When CH2NH2(g) dissociating to NH2(g) and CH2(g) (parent molecule: aminomethyl radical) is calculated with ωB97M-V//ωB97X-D3(BJ) (remark: not checked against measurements), the bond dissociation energy at 0 K is 4.40 eV.
When the gas-phase dissociation SiF2(OH) → SiF(OH) + F is calculated with ωB97M-V//ωB97X-D3(BJ) (remark: not checked against measurements), the bond dissociation energy at 0 K is 4.30 eV.